Formula  Space group  Functional  D(E) averaged from about 0.2 eV below to about 0.2 eV above E_F [states/eV per atom]
V₃C₂  R3̄c, rhombohedral  r2SCAN meta-GGA  0.642